Compound; System; Theory; Remark; Intensity-weighted mean harmonic frequency [1/cm]
amorphous SiO2 with 4.1 OH per nm²; "band of the Si-O stretch of OH bonded to Si (mixed with the bend of OH bonded to Si; motion of the slab's own bonds; the higher in wavenumber of 2 such; 2 modes per cell) at the reacting site before the step O-H* + (O)2MoCl3* → (O)3MoCl2* + HCl (earlier: MoCl5 binds at O-H and loses Cl as HCl, then the grafted group loses Cl as HCl to another O-H), 1.5 nm² cell"; PBEsol; "such values missed their lab check in r2SCAN+rVV10; one small patch, and a learned potential made the glass"; 916